an isolated pair of neutral Zr and Re atoms, lowest electronic state found, positive if the Re end is positive by scalar-relativistic r2SCAN => dipole moment (0.8 Å apart) -3.06 D, dipole moment (0.9 Å apart) -2.34 D, dipole moment (1 Å apart) -2.63 D, dipole moment (1.1 Å apart) -3.10 D, dipole moment (1.2 Å apart) -3.48 D, dipole moment (1.3 Å apart) -3.70 D
gaseous RuOF4 by PBE0-D3(BJ) => dipole moment 2.13 D, HOMO energy -9.73 eV, computed HOMO-LUMO gap 4.21 eV, zero-point energy 35.1 kJ/mol, standard entropy at 298 K 332 J/(mol K)